Calculated properties

In2AlPSb2 (space group I-4m2) by MACE-MPA-0 (machine-learned potential) -> formation energy -0.15 eV atom⁻¹
SrZn4Si3 (space group P4/mmm) by optB88-vdW -> formation energy -0.22 eV atom⁻¹
TiCu2Ga (space group F-43m) by LAK -> formation energy -0.17 eV atom⁻¹
HfSn3O8 (space group P2) by r2SCAN -> formation energy -2.32 eV atom⁻¹